DFT results

HSE run on O vacancy with added NH near the interface of monoclinic HfO2(001) on amorphous SiO2, 6.2 Å into the amorphous SiO2 from interface 1 (remark: one site in one model; includes a wider rearrangement of the stack; not checked against measurements) finished: binding energy (positive if bound) relative to a free NH radical (Fermi level at the VBM of monoclinic HfO2) = -1.01 eV, binding energy (positive if bound) relative to a free NH radical (Fermi level at mid-gap of monoclinic HfO2) = 3.95 eV
HSE run on O vacancy with added NH near the interface of amorphous SiO2 on β-Ga2O3(-201), 1.0 Å into the β-Ga2O3 from interface 1 (remark: one site in one model; the passivant doesn't stay bonded at the defect; not checked against measurements) finished: binding energy (positive if bound) relative to a free NH radical (charge +1 before and after) = 4.70 eV, binding energy (positive if bound) relative to a free NH radical (Fermi level at the VBM of β-Ga2O3) = 2.06 eV
r²SCAN run on an O vacancy with added NH near the interface of amorphous HfO2 on amorphous In2O3, 2.0 Å into the amorphous HfO2 from interface 1 (remark: one site in one model; a lower state of another sort isn't counted; a lower structure may be missing; the passivant doesn't stay bonded at the defect; the defect moves or rebonds away from this site; a nearby site is lower; not checked against measurements) finished: binding energy (positive if bound) relative to a free NH radical (Fermi level at the VBM of amorphous In2O3) = 5.13 eV